Simulation summary

DFT-r2SCAN predicts that Ba3Sc2Ir2O12 (#224) has a largest atomic moment of 1.06 μB, a magnetisation of 0.00 T and a lead of parallel spins over the best other order of -102 meV per magnetic atom.
DFT-r2SCAN predicts that NaCaTiV3Co4Sb6 (Pm) has a largest atomic moment of 0.69 μB, a magnetisation of 0.00 T and a lead of parallel spins over the best other order of -4 meV per magnetic atom.
r2SCAN+U predicts that NiWO(PO4)2 (Pnma) (remark: the magnetic order is undecided) has a largest atomic moment of 1.71 μB, a magnetisation of 0.14 T and a lead of parallel spins over the best other order of 0.0 meV per magnetic atom.
r2SCAN+rVV10 gives Mo8C15O8N3Cl16 (C2) (remark: the magnetic order is undecided) a largest atomic moment of 0.14 μB, a magnetisation of 0.04 T and a size of the spin polarisation at Fermi level of 1 %.
DFT-r2SCAN gives WMn2B4 (#71) a largest atomic moment of 2.17 μB, a magnetisation of 0.82 T, a size of the spin polarisation at Fermi level of 29 % and a lead of parallel spins over the best other order of 19 meV per magnetic atom.
DFT-r2SCAN gives Co5Ge2B (#140) a largest atomic moment of 1.51 μB, a magnetisation of 0.74 T, a size of the spin polarisation at Fermi level of 46 % and a lead of parallel spins over the best other order of 27 meV per magnetic atom.
r2SCAN+U gives GaSnVO5 (P-1) a largest atomic moment of 1.51 μB, a magnetisation of 0.00 T and a lead of parallel spins over the best other order of -6 meV per magnetic atom.
r2SCAN+U gives NbMoO4 (P21212) a largest atomic moment of 1.66 μB, a magnetisation of 0.00 T and a lead of parallel spins over the best other order of -17 meV per magnetic atom.